With HSE06-D3(BJ)//r2SCAN+rVV10, we obtain for the ligand transfer F* + AlCl(CH3)2 → CH3* + AlFCl(CH3), which hands CH3 to a top Sc atom (originally bonded to 5 F) on ScF3(100) at its fivefold site (1.62 nm² cell) (remark: r2SCAN+rVV10 missed its lab check on barriers; a higher saddle may lie on the way; a lower path may exist; the barrier may be largely the molecule's release from another site; the product has a lower form) a maximum energy climb along the path through desorption, from any state to a later one of 3.53 eV.

Calculations on Sc_C in C (Fd-3m) (charge state +1, free-carrier scattering neglected) with PBEsol (partly with r2SCAN force constants) + T-matrix and Boltzmann transport (remark: the same calculation in r2SCAN missed its lab check on dopants that give free carriers; rough, as its electronic state depends on the k-points; rough, as it relaxed to another structure than r2SCAN's; that move may be an artifact of one k-point; rough, as its distortion may be an artifact of one k-point) yield a phonon thermal conductivity at 300 K and a defect density of 1 × 10¹⁷ cm⁻³ of 2290 W m⁻¹ K⁻¹, a lattice thermal conductivity at 300 K for a defect concentration of 1 × 10¹⁸ cm⁻³ of 2100 W m⁻¹ K⁻¹, a lattice thermal conductivity at 300 K for a defect concentration of 1 × 10¹⁹ cm⁻³ of 1330 W m⁻¹ K⁻¹ and a phonon thermal conductivity at 300 K and a defect density of 1 × 10²⁰ cm⁻³ of 456 W m⁻¹ K⁻¹.

Calculations on randomly placed interstitial O atoms in Ru (P63/mmc) (6.2 per 100 lattice sites) with DFT (PBEsol) yield a density of 12.2 g/cm³ and a ΔV/V0 vs. the defect-free crystal with equal site count (uncertainty ≥ 0.5 percentage points) of 4.8 %.

Calculations on a freestanding Hf0.5Zr0.5O2 membrane with (001) faces and 6 cation layers, derived from the centrosymmetric Pbcn polymorph (pristine surface, alternating planes of hafnium and zirconium, indexed using lattice parameters 5.0, 5.7 and 5.2 Å) with one-shot HSE06 on r2SCAN+rVV10 orbitals and geometries (remark: not checked against measurements) yield a surface energy (mean of both faces) of 1.6 J/m2, an E − E(bulk monoclinic P21/c) of 547.2 meV per cation and a bulk energy difference ΔE, parent phase minus monoclinic (P21/c) phase of 82.6 meV per cation.